- As1 Ga1, antimony-for-gallium substitution, defect charge +1, spin moment 1 μ_B, 1×10²⁰ defects per cm³, phonon-electron scattering not included: PBEsol (partly with r2SCAN force constants) + T-matrix and Boltzmann transport (remark: the same calculation in r2SCAN missed its lab check on dopants that give free carriers; the defect's scattering is probably a little low; leaves out scattering by the defect's spin or reorientation; from a small supercell, whose images affect the defect strongly) lattice thermal conductivity at 300 K (with only the defect's force-constant change) 19.7 W/(m K)
- the reaction CH3CH2CHC* → CH3CHCHC* + H* on Si-terminated ZrSi2(021) (axes c < a < b): RPBE//rev-vdW-DF2 (remark: not checked against measurements) reaction energy (each species adsorbed separately) -0.14 eV
- isolated slab with 5 metal-atom layers built from bulk P42/nmc HfO₂ in the (110) orientation, indexed with a = 3.6 Å, b = 3.6 Å, c = 5.2 Å, no adsorbates, symmetry imposed: r2SCAN+rVV10 (remark: not checked against measurements; keeps its phase only while its symmetry is held) mean bond length of O bound to 2 cations (at the surface) 2.04 Å, mean Bader charge of O bound to 2 cations (at the surface) -1.27 e, mean bond length of O bound to 4 cations (at the surface) 2.24 Å, mean Bader charge of O bound to 4 cations (at the surface) -1.34 e
- InGaZnO₄ (space group R3m) doped with 1.4×10²¹ cm⁻³ Ti on 11.1% of the Zn sites, gallium and zinc occupying different crystal layers, neutral dopant superlattice, r2SCAN cell parameters of the undoped host, SOC excluded: r2SCAN meta-GGA (remark: not checked against measurements; dopant states pin the Fermi level, so the carrier count is an estimate) band velocity relative to the undoped band's (corrected for the array's band folding, conduction band, at the level that one electron per dopant would reach) 0.93, spectral weight kept by the unfolded band (conduction band, at the level that one electron per dopant would reach) 85 %, share of the band on Ti (conduction band, at the level that one electron per dopant would reach) 7.8 %, share of the band on the replaced atom before doping (conduction band, at the level that one electron per dopant would reach) 0.8 %
- C5H5 adsorbed on the Al/Ir-terminated IrAl(110) surface, surface cell area 1.02 nm²: r2SCAN+rVV10//rev-vdW-DF2 (remark: not checked against measurements) mean formation energy per adsorbate (1.0 per nm², against CH4(g) and H2(g)) 5.29 eV, mean formation energy per adsorbate (2.0 per nm², against CH4(g) and H2(g)) 5.16 eV, mean formation energy per adsorbate (3.9 per nm², against CH4(g) and H2(g)) 5.58 eV
- C (Fd-3m), Cl on C's site, charge +1, no free-carrier scattering, 1e20 defects/cm³: r2SCAN + T-matrix and Boltzmann transport (remark: this method missed its lab check on dopants that give free carriers) lattice thermal conductivity at 300 K (with only the defect's mass change) 876 W/(m K), lattice thermal conductivity at 300 K (with only the defect's force-constant change) 550 W/(m K)
- 1T-PtSe₂ (monolayer, free-standing), defect: C adatom: HSE06 hybrid DFT (remark: the same atoms are lower as another defect; such sites, shapes and spins missed their lab check) net spin moment (charge +2) 0.0 μB, distance from the C atom to its nearest neighbour, Se (charge +2) 1.81 Å, height of the C atom above the sheet's outer atomic plane (charge +2) 0.08 Å, Bader charge of the C atom (charge +2) -0.58 e, net spin moment (charge +1) 1 μB, distance from the C atom to its nearest neighbour, Se (charge +1) 1.85 Å
- cubic In₂O₃, hafnium-for-indium substitution, In(C2) site, q = +1, without phonon-carrier scattering, n_def = 1e20 cm⁻³: r2SCAN + T-matrix and Boltzmann transport (remark: this method missed its lab check on dopants that give free carriers; the defect's scattering is probably a little low) lattice thermal conductivity at 300 K (free paths limited by boundaries to 20 nm) 3.69 W/(m K), lattice thermal conductivity at 300 K (free paths limited by boundaries to 100 nm) 6.14 W/(m K), lattice thermal conductivity at 300 K (free paths limited by boundaries to 1000 nm) 10.3 W/(m K)
- As vacancy near the interface of Al₂O₃ on cation-terminated In₀.₅Ga₀.₅As(001), In₀.₅Ga₀.₅As side of interface 2 between the lower cation-terminated In₀.₅Ga₀.₅As(001) surface and Al₂O₃, depth 7.9 Å, site bonded to 2 Ga and 2 In: HSE06 hybrid DFT (remark: one site in one model) net spin moment (charge state -2) 1 μB, shortest distance across the vacancy, Ga-In (charge state -2) 2.73 Å, largest Hirshfeld spin of one atom, on In (charge state -2) 0.20 μB
- bare TiN(100), W(CO)6 adsorbed, 1.16 nm² cell: rev-vdW-DF2//r2SCAN+rVV10 (remark: not checked against measurements) molecular adsorption energy (negative if bound) -1.13 eV
- Ir(111) slab with a p(2×2) array of O adatoms in threefold fcc positions (¼ monolayer), surface Ir atom (bonded to 9 Ir, and to C of the adsorbate; 1.1 Å below the adsorbate-free surface's top heavy atom) beside intact adsorbed hexafluorobutadiene, adsorbed at an areal density of 0.98/nm²: r2SCAN on r2SCAN+rVV10 geometries (remark: at best metastable, as a reacted form is lower; a bond of the surface opens) Bader charge of Ir (ground state) 0.07 e, Bader charge of Ir (with the core hole, counting its charge) -0.10 e
- the gas-phase dissociative electron attachment e⁻ + Sn(OH)(Me-amd) → Sn(Me-amd)⁻ (rearranged) + OH, Me-amd: N,N'-dimethylacetamidinato: r2SCAN-D4//ωB97X-D3(BJ) (remark: not checked against measurements; a ground state's spin is unsure) thermochemical threshold energy at 0 K 3.64 eV
- the gas-phase dissociation WF6(NHMe2) → WF5(NHMe2) + F: ωB97M-V//ωB97X-D3(BJ) (remark: not checked against measurements) bond dissociation energy at 0 K 3.80 eV
- non-crystalline Al₂O₃ with 7.2 surface OH groups per square nanometer, full inhibitor layer of ethanethiol (bound by EtSH + OH* → C2H5S* + H2O), in-plane cell area 1.11 nm², areal density of 4.5 molecules/nm²: r2SCAN+rVV10 (remark: one patch of a glass that a learned potential made; the full layer is unfavourable at 200 °C and 100 Pa; the slab has a lower form) diameter of the widest opening once the most weakly held molecule is removed 3.9 Å, fraction of the surface covered by the molecules' van der Waals spheres 0.88, diameter of the widest opening 1.6 Å, mean height of the molecules' top atoms above the surface 2.8 Å
- amorphous In-Ga-Zn-O (In:Ga:Zn = 2:1:2), Ga atom (bonded to 4 O; 3.23 Å from the defect) at an O vacancy (charge +2; the missing O was bonded to 2 In, 1 Ga and 1 Zn; nearest metals Ga at 2.1 Å, Zn at 2.4 Å, In at 2.4 Å, In at 2.6 Å and Ga at 3.2 Å): r2SCAN meta-GGA (remark: not checked against measurements; a learned potential made the glass; without the cell's charged background, about 0.2 eV higher per unit of positive charge; with the core hole its sign may differ) initial-state Ga 1s binding-energy shift (relative to its element's mean in the defect-free film) 0.12 eV, initial-state Ga 1s binding-energy shift (relative to the same atom without the defect) -0.01 eV
- reaction Rh(chd)* + O* → Rh* + cyclo[CH(O)CH2CH2CHCHCH]* on Rh(111), chd: 1,3-cyclohexadiene: r2SCAN+rVV10//rev-vdW-DF2 (remark: the same calculation in rev-vdW-DF2 missed its lab check; the saddle is only one stage's, and another may be higher; DFT didn't follow the whole path; the slab's lower magnetic state isn't used) activation barrier from the separately adsorbed reactants 1.75 eV
- zinc-blende-type Al₀.₇₅Sc₀.₂₅N alloyed with La at a cation fraction of 12.5%, fully relaxed, single Al₃₀Sc₁₂La₆N₄₈ SQS: DFT-LDA (remark: not checked against measurements) lattice constant a 4.587 Å
- Hf₀.₅Zr₀.₅O₂:Ce (Pca2₁, Ce on 25% of cation sites), 0 GPa, one Hf₁₂Zr₁₂Ce₈O₆₄ quasirandom supercell, spatially uniform +P to −P switching, cross-plane oxygen motion through Pbcm: r2SCAN+rVV10 (remark: this method missed its lab check; real films switch at far lower fields) intrinsic coercive field from the path's steepest slope (forward) 12.9 MV/cm, intrinsic coercive field from the path's steepest slope (backward) 13.2 MV/cm
- Ga-substituted Pbca Hf₀.₅Zr₀.₅O₂ (antipolar orthorhombic), Ga/(all cations) = 6.25%, compensating O vacancy site fraction = 1.56%, -2% biaxial strain relative to the polar phase's (111) plane, lowest-energy orientation for this phase, one Hf₁₅Zr₁₅Ga₂O₆₃ SQS cell: DFT-LDA (remark: not checked against measurements) shortest edge of the pseudocubic cell 4.921 Å, middle edge of the pseudocubic cell 4.985 Å, longest edge of the pseudocubic cell 5.139 Å
- wurtzite AlN alloyed with Mg and Mo at 25% and 8.33% of the cation sites, respectively, σ = 0, Al₃₂Mg₁₂Mo₄N₄₈ SQS (one configuration), lowest path found for P reversal of 48 f.u., no constraint on the path: HSE06 on r2SCAN+rVV10 geometries calculated band gap (at the transition state) 1.00 eV
- CHCHCCHCH/Mo(110) adsorption system: r2SCAN+rVV10//rev-vdW-DF2 (remark: the same calculation in rev-vdW-DF2 missed its lab check) formation energy (against CH4(g) and H2(g)) 3.70 eV
- amorphous indium gallium oxide with an atomic In:Ga ratio of 3:1, O atom (bonded to 3 In and 1 Ga; 2.80 Å from the defect) at an O vacancy holding two H (charge +2; as one H on metal and a hydroxyl; the missing O was bonded to 1 In and 2 Ga; nearest metals In at 1.8 Å, Ga at 1.8 Å, Ga at 2.7 Å, Ga at 2.9 Å and Ga at 3.5 Å): r2SCAN meta-GGA (remark: such values missed their lab check; a learned potential made the glass) quadrupole coupling C_Q of ¹⁷O 3.36 MHz, field-gradient asymmetry η 0.20
- the first transition state in the aqueous cleavage of the Ga-P bond of Ga(OH)2(H2O)-PH2 (a cluster model of GaP) by HF, no further explicit waters, etchant at 1 mol/L, a path on which the metal first binds the new group; at this point: Ga-F forms and H transfer: ωB97M-V/SMD//B3LYP-D4 Ga-P Wiberg bond order (bond to the leaving group) 0.96, intrinsic atomic orbital charge on the central Ga 1.12 e, intrinsic atomic orbital charge on the leaving P -0.20 e, Ga-F Wiberg bond order (forming bond) 0.16
- OH-covered Cu₂O(100) (5.6 bridging OH per nm²), a model for native Cu oxide, reaction MoO2Br2 → MoO2Br* + Br* (with one of the surface's OH pulled off it and onto the Mo), 1.43 nm² supercell: r2SCAN+rVV10 (remark: this method missed its lab check on barriers; an electron probably moves on adsorption) activation barrier (from the adsorbed state) 0.45 eV
- amorphous In-Ga-Zn-O (In:Ga:Zn = 1:2:1), O atom (bonded to 1 In, 2 Ga and 1 Zn; 3.80 Å from the defect) at an O vacancy (charge 0; the missing O was bonded to 1 In, 1 Ga and 1 Zn; nearest metals Ga at 1.6 Å, Zn at 1.8 Å, In at 2.0 Å, Zn at 3.4 Å and Ga at 3.5 Å): HSE06 on r2SCAN geometries (remark: such values missed their lab check; a learned potential made the glass) quadrupole coupling C_Q of ¹⁷O 4.33 MHz
- amorphous In-Ga-Zn-O (In:Ga:Zn = 2:3:1), O atom (bonded to 1 In and 2 Ga at 1.85 to 2.14 Å) (the higher in coupling of 2 such), undefected host, quenched structure no. 2: HSE06 on r2SCAN geometries (remark: such values missed their lab check; a learned potential made the glass) quadrupole coupling C_Q of ¹⁷O 6.22 MHz
- amorphous InGaZnO₄, O atom (of a hydroxyl; neighbours Zn at 2.00 Å (which has 4 O), Zn at 2.03 Å (4 O), Zn at 2.04 Å (4 O); H at 0.978 Å; 0.98 Å from the defect) at interstitial H (charge +1; as a hydroxyl; nearest metals Zn at 2.3 Å, Zn at 2.6 Å, Zn at 2.6 Å, Zn at 2.7 Å and Ga at 2.8 Å): r2SCAN ΔSCF (remark: a learned potential made the glass; without the cell's charged background, about 0.2 eV higher per unit of positive charge) core-level O 1s binding-energy shift (relative to its element's mean in the defect-free film) 0.97 eV
- the gas-phase ion-pair formation e⁻ + ZnMe(SMe) → Zn(SMe)⁺ + CH3⁻ + e⁻: B2GP-PLYP-D3(BJ)//ωB97X-D3(BJ) (remark: not checked against measurements) thermochemical threshold energy at 0 K 10.82 eV
- dissociative ionization of gas-phase HfH₄ by electron impact to give HfH₃⁺ + H + 2e⁻: B2GP-PLYP-D3(BJ)//ωB97X-D3(BJ) (remark: not checked against measurements) thermochemical threshold energy at 0 K 10.62 eV
- Al1 N1, arsenic-for-nitrogen substitution, ground-state structure at each charge state q: r2SCAN meta-GGA (remark: not checked against measurements) lowest principal value of the elastic dipole (positive if it expands the crystal) (charge 0) 22.3 eV, middle principal value of the elastic dipole (positive if it expands the crystal) (charge 0) 23.8 eV, highest principal value of the elastic dipole (positive if it expands the crystal) (charge 0) 23.8 eV
- (433) TB in C11b MoSi₂: RPBE (remark: not checked against measurements) grain boundary energy 1.608 J/m²
- non-crystalline Si₃N₄ with 4.3 surface NH₂ and 4.3 surface NH per square nanometer, reaction Ru(tmm)(CO)3 → Ru(tmm)(CO)2* + CO (Ru(tmm)(CO)3 = tricarbonyl(trimethylenemethane)ruthenium) at a full inhibitor layer of benzenethiol (bound by PhSH + NH2* → C6H5S* + NH3; 3.4 per nm²), 1.16 nm² supercell: r2SCAN+rVV10 (remark: not checked against measurements; its edge-sharing tetrahedra may be unusually reactive; one patch of a glass that a learned potential made; the slab has a lower form) reaction energy (from the separated reactants to the adsorbed products) 2.47 eV, reaction energy (from the separated reactants to the separated products) 2.63 eV